Calculated properties

According to DFT-PBEsol, a (111) film of Cu (roughly 10 angstroms thick) has a lattice parameter along the a axis of 2.522 Å, a mean nearest-neighbor separation of 2.521 Å and a thickness between the outermost atoms of 8.236 Å.